First-principles data

Q: What does DD-r²SCAN give for F on O's site next to interstitial N in monoclinic HfO2 [P21/c] (in its lowest form at each charge) (remark: the pair may not be bound; the supercell may bias an open shell's anisotropy; not checked against measurements)?
A: The formation energy shift per percent of tensile biaxial (001) strain, q = +3, at E$_F$ = E$_V$ is -86 meV/% and the strain derivative of the defect formation energy under uniaxial tension along [100], charge state +3, Fermi level at the VBM is 39 meV/%.

Q: What does DD-r²SCAN give for the Cl$_{O}$–N$_{O}$ pair in β-gallium(III) oxide (most stable geometry for each charge state) (remark: the supercell may bias an open shell's anisotropy; not checked against measurements)?
A: The formation energy shift per percent of tensile biaxial (001) strain, q = +1, at E$_F$ = E$_V$ is -177 meV/% and the strain derivative of the defect formation energy under uniaxial tension along [100], charge state +1, Fermi level at the VBM is -27 meV/%.

Q: What does r2SCAN meta-GGA give for the N$_{O}$–Va$_{In}$ pair in IGZO [P2/m] (chemically ordered cations, lowest-energy relaxed structure in each charge state) (remark: the supercell may bias an open shell's anisotropy; not checked against measurements)?
A: The formation energy shift per percent of tensile biaxial (001) strain, q = +1, at E$_F$ = E$_V$ is 116 meV/% and the strain derivative of the defect formation energy under uniaxial tension along [100], charge state +1, Fermi level at the VBM is -31 meV/%.

Task: estimate the HSEsol result for the Li$_{Mg}$–Va$_{Mg}$ pair in magnesium oxide [Fm$\bar{3}$m] (most stable geometry for each charge state) (remark: the supercell may bias an open shell's anisotropy; not checked against measurements).
Answer: biaxial strain coefficient of the defect formation energy ((001) plane, tensile positive), lowest value over all orientations, charge state 0 -94 meV/%, max. slope of formation energy vs. (001) biaxial tensile strain across orientational variants of the defect, charge 0 10 meV/%, rate of change of the formation energy with uniaxial-stress tensile strain along [110], q = 0, lowest value over orientations -44 meV/% and dE_f/dε for uniaxial stress ∥ [110] (ε > 0 in tension, q = 0, max. over orientations) 48 meV/%

Task: estimate the r2SCAN meta-GGA result for the O$_{N}$–Si$_{N}$ pair in β-silicon nitride (most stable geometry for each charge state) (remark: the supercell may bias an open shell's anisotropy; not checked against measurements).
Answer: formation energy shift per percent of tensile biaxial (001) strain, q = -1, at E$_F$ = E$_V$ -175 meV/%, dE_f/dε for uniaxial stress ∥ [100] (ε > 0 in tension, q = -1, E$_F$ = E$_{VBM}$, min. over orientations) -117 meV/% and maximum strain derivative of the defect formation energy over orientations, uniaxial tension along [100], charge state -1, Fermi level at the VBM 33 meV/%

Task: estimate the HSEsol result for the Sc$_{Si}$ defect in low quartz (silica) (most stable geometry for each charge state) (remark: the supercell may bias an open shell's anisotropy; not checked against measurements).
Answer: dE_f/dε for biaxial strain in the (001) plane, tension positive, q = 0 -92 meV/%, rate of change of the formation energy with uniaxial-stress tensile strain along [100], q = 0, lowest value over orientations -67 meV/% and dE_f/dε for uniaxial stress ∥ [100] (ε > 0 in tension, q = 0, max. over orientations) 12 meV/%

Q: What does r2SCAN meta-GGA give for Fe on Al's site in alpha-Al2O3 [R-3c] (in its lowest form at each charge) (remark: the supercell may bias an open shell's anisotropy; not checked against measurements)?
A: The dE_f/dε for biaxial strain in the (001) plane, tension positive, q = 0 is -116 meV/% and the dE_f/dε (uniaxial stress ∥ [100], tensile ε > 0, q = 0) is -41 meV/%.

Q: What does DD-r²SCAN give for the Ga$_{Sn}$–Va$_{O}$ pair in tetragonal rutile tin dioxide (most stable geometry for each charge state) (remark: the supercell may bias an open shell's anisotropy; not checked against measurements)?
A: The formation energy shift per percent of tensile biaxial (001) strain, q = +2, at E$_F$ = E$_V$ is 58 meV/%, the dE_f/dε for uniaxial stress ∥ [100] (ε > 0 in tension, q = +2, E$_F$ = E$_{VBM}$, min. over orientations) is 9 meV/% and the maximum strain derivative of the defect formation energy over orientations, uniaxial tension along [100], charge state +2, Fermi level at the VBM is 14 meV/%.

Task: estimate the HSE06 hybrid DFT result for the W$_{Hf}$–Va$_{Zr}$ pair in HZO [Pc] (chemically ordered alloy, most stable configuration at every charge state) (remark: the supercell may bias an open shell's anisotropy; not checked against measurements).
Answer: formation energy shift per percent of tensile biaxial (001) strain, q = -4, at E$_F$ = E$_V$ -67 meV/% and strain derivative of the defect formation energy under uniaxial tension along [100], charge state -4, Fermi level at the VBM 64 meV/%

Q: What does HSE06 hybrid DFT give for the C$_{O}$–C$_{O}$ pair in m-zirconium dioxide (most stable geometry for each charge state) (remark: the supercell may bias an open shell's anisotropy; not checked against measurements)?
A: The formation energy shift per percent of tensile biaxial (001) strain, q = +1, at E$_F$ = E$_V$ is -54 meV/% and the strain derivative of the defect formation energy under uniaxial tension along [100], charge state +1, Fermi level at the VBM is -34 meV/%.

Q: What does DD-r²SCAN give for the N$_{i}$ defect in c-indium(III) oxide (most stable geometry for each charge state) (remark: the supercell may bias an open shell's anisotropy; not checked against measurements)?
A: The biaxial strain coefficient of the defect formation energy ((001) plane, tensile positive), lowest value over all orientations, charge state +1, Fermi energy at the valence-band edge is -136 meV/%, the maximum dE_f/dε over defect orientations for biaxial tensile strain in the (001) plane, q = +1, E$_F$ at the VBM is -92 meV/%, the dE_f/dε for uniaxial stress ∥ [110] (ε > 0 in tension, q = +1, E$_F$ = E$_{VBM}$, min. over orientations) is -91 meV/% and the maximum strain derivative of the defect formation energy over orientations, uniaxial tension along [110], charge state +1, Fermi level at the VBM is -3 meV/%.

Q: What does r2SCAN meta-GGA give for the Mn$_{La}$ defect in hexagonal lanthana [P$\bar{3}$m1] (most stable geometry for each charge state) (remark: the supercell may bias an open shell's anisotropy; not checked against measurements)?
A: The formation energy shift per percent of tensile biaxial (001) strain, q = +2, at E$_F$ = E$_V$ is 224 meV/% and the strain derivative of the defect formation energy under uniaxial tension along [100], charge state +2, Fermi level at the VBM is 43 meV/%.